{"compound": "Sn₂BiTe", "space_group": "#166", "system": "(101̄4) surface plane", "method": "r²SCAN+rVV10", "E_vac − E_F [eV]": 4.4}
{"compound": "Sr2PdAl2", "space_group": "Immm", "method": "r2SCAN meta-GGA", "calculated density [g/cm³]": 4.28, "energy above the convex hull of competing phases [meV atom⁻¹]": 77, "cohesive energy [eV per atom]": 3.43, "density of states at the Fermi level [per eV per atom]": 0.45}
{"compound": "K₂MgCl₄", "space_group": "#139", "method": "r2SCAN meta-GGA", "calculated density [g/cm³]": 2.13, "energy above the convex hull of competing phases [meV atom⁻¹]": 10, "cohesive energy [eV per atom]": 3.45}
{"compound": "Cd₅ZnO₆", "space_group": "#12", "system": "Si interstitial (Siᵢ)", "method": "r2SCAN meta-GGA", "change in cell volume induced by one extra silicon atom [Å^3]": 51.6, "difference in total cell magnetic moment (with minus without one interstitial Si atom) [Bohr magnetons]": 0.00}
{"compound": "MgHg₂ZnTe₄", "space_group": "#82", "method": "r²SCAN+rVV10", "K_0 [GPa]": 44}
{"compound": "tetragonal lead titanium oxide", "space_group": "#99", "method": "DD-r²SCANH with spin-orbit coupling", "DD-r2SCANH minimum direct gap minus fundamental gap [eV]": 0.78}
{"compound": "MgHgSi₂As₄", "space_group": "#82", "system": "Sb incorporated on the Si sublattice (SbSi)", "method": "the study of a defect (r²SCAN, against HSE06's band edges)", "defect formation energy at mid-gap under the most favorable growth conditions [eV]": 0.76, "formation energy of the defect on its preferred site (Fermi level at midgap, most favourable chemical potentials) [eV]": 0.76}
{"compound": "Ni4AlGe3", "space_group": "Cm", "method": "r2SCAN meta-GGA", "formation enthalpy [eV per atom]": -0.3}
{"compound": "MgNiIr", "space_group": "#74", "system": "(101) surface plane", "method": "the study of adsorption in HSE06 (starting from r²SCAN's structures)", "hybrid-DFT (HSE06) adsorption energy for *H [eV]": -0.55}
{"compound": "Ca₃Ni₄Ge₄N₃", "space_group": "#139", "method": "r2SCAN meta-GGA", "minimum site-exchange energy of two unlike atoms [eV]": 2.09}
{"compound": "Nd₂Ni₁₂P₇", "space_group": "#174", "method": "DFT (PBEsol)", "atomic volume [A^3/atom]": 12}
{"compound": "ordered Hg₀.₂₅Zn₀.₇₅Te", "space_group": "#121", "method": "r²SCAN+rVV10", "K_0 [GPa]": 50}